DFT results

With r²SCAN, we obtain for In1 O3 Sc1 (R$\bar{3}$) an average volume per atom of 12.2 A^3/atom.

Calculations on Cu3TaTe2Se2 (P3m1) with HSE06+D3 yield an average volume per atom of 19.8 A^3/atom.